Ti2PS (P63/mmc) | DFT (PBE) | shear modulus 79.2 GPa | Young's modulus E 197 GPa
B2 RuGa (Pm-3m) | DFT (r2SCAN) | shear modulus 103 GPa | Young's modulus E 269 GPa
CsAuS3 (P21/m) | r²SCAN+rVV10 | shear modulus 8 GPa | Young's modulus E 21 GPa
LaNi2Si2 (I4/mmm) | DFT (r2SCAN) | shear modulus 64.1 GPa | Young's modulus E 164 GPa
LuAsTe (Pnma) | DFT (r2SCAN) | shear modulus 48 GPa | Young's modulus E 117 GPa
TiNi3 (P63/mmc) | DFT (r2SCAN) | shear modulus 94 GPa | Young's modulus E 246 GPa
LaBi2O4Cl (P4/mmm) | r²SCAN+rVV10 | shear modulus 35 GPa | Young's modulus E 91 GPa
CsTaVO5 (C2/m) | DFT (r2SCAN) | shear modulus 36.6 GPa | Young's modulus E 93 GPa
PbMnO(BO3) (Pnma) | r²SCAN+U | shear modulus 31 GPa | Young's modulus E 81 GPa
LaCuGa2 (Cmcm) | r²SCAN+rVV10 | shear modulus 48 GPa | Young's modulus E 121 GPa
AgCuS (Pnma) | DFT (r2SCAN) | shear modulus 18 GPa | Young's modulus E 48 GPa
LiAlTiO4 (Imma) | DFT (r2SCAN) | shear modulus 92.6 GPa | Young's modulus E 231 GPa
Tl4U3O11 (C2/m) | DFT (r2SCAN) | shear modulus 14 GPa | Young's modulus E 37 GPa
AlF3 (Fd-3m) | DFT (r2SCAN) | shear modulus 62.2 GPa | Young's modulus E 149 GPa
KNaV2N4 (I-4) | r²SCAN+rVV10 | shear modulus 31 GPa | Young's modulus E 80 GPa
YbMnB4 (P6/mmm) | DFT (r2SCAN) | shear modulus 172.6 GPa | Young's modulus E 389 GPa
ScNiIn2 (Cmcm), non-spin-polarized | DFT (r2SCAN) | shear modulus 44 GPa | Young's modulus E 116 GPa
HgCd2F6 (I4/mmm) | DFT (r2SCAN) | shear modulus 29 GPa | Young's modulus E 80 GPa
Re4OsAl3 (P4/mmm) | DFT (r2SCAN) | shear modulus 144.2 GPa | Young's modulus E 366 GPa
BaRu2Ge2 (I4/mmm) | DFT (r2SCAN) | shear modulus 50 GPa | Young's modulus E 119 GPa
Li3Al2CrO6 (C2/m) | DFT (r2SCAN) | shear modulus 106.3 GPa | Young's modulus E 258 GPa
LiBeSb (F-43m) | DFT (r2SCAN) | shear modulus 55 GPa | Young's modulus E 125 GPa
Na2BaCdP2 (Pmc21) | r²SCAN+rVV10 | shear modulus 15.3 GPa | Young's modulus E 39.3 GPa
Ta2Ru (I4/mmm) | DFT (r2SCAN) | shear modulus 82 GPa | Young's modulus E 222 GPa
EuMg2Pd (Cmcm) | DFT (PBE) | shear modulus 22 GPa | Young's modulus E 56 GPa
FeAlO3 (R3c) | r²SCAN+U | shear modulus 122 GPa | Young's modulus E 312 GPa
BaCo2Si2 (I4/mmm) | DFT (r2SCAN) | shear modulus 53 GPa | Young's modulus E 130 GPa
HgCdP4N8 (C2) | DFT (r2SCAN) | shear modulus 74 GPa | Young's modulus E 193 GPa
monoclinic FePO4 | r²SCAN+U | shear modulus 31 GPa | Young's modulus E 79 GPa
SrAuN (C2/m) | DFT (r2SCAN) | shear modulus 14 GPa | Young's modulus E 38 GPa
BeMnAlO4 (P21/c) | r²SCAN+U | shear modulus 116 GPa | Young's modulus E 292 GPa
Z-phase CrTaN | DFT (PBE) | shear modulus 174.1 GPa | Young's modulus E 437 GPa